Calculated properties

Crystal	Symmetry	Method	Remark	Formation enthalpy [eV atom⁻¹]
monoclinic magnesium cadmium fluoride Mg3CdF8	P2/m	DFT (PBE)	-	-3.26
hexagonal zirconium aluminum carbide Zr3Al3C5	P63/mmc	DFT (PBE)	doubtful: it includes the strain energy of another functional's geometry	-0.61